Calculated properties

Within r²SCAN+U and HSE06, Ti8O15 (P-1) is found to have a strongest infrared line of 296 cm-1, a strongest infrared line's intensity of 4969 km/mol, a total infrared intensity of 45632 km/mol and a highest polar longitudinal frequency of 842 cm-1.
Within r²SCAN, Li2ZnGeO4 (No. 31) is found to have a strongest infrared line of 440 cm-1, a strongest infrared line's intensity of 624 km/mol, a total infrared intensity of 3874 km/mol and a highest polar longitudinal frequency of 803 cm-1.
Within r²SCAN, K2SeO4 (Pnma) is found to have a strongest infrared line of 865 cm-1, a strongest infrared line's intensity of 434 km/mol, a total infrared intensity of 2051 km/mol and a highest polar longitudinal frequency of 928 cm-1.
Within r²SCAN+rVV10 and r²SCAN, Ag3NbSe4 (No. 215) is found to have a strongest infrared line of 281 cm-1, a strongest infrared line's intensity of 227 km/mol, a total infrared intensity of 257 km/mol and a highest polar longitudinal frequency of 286 cm-1.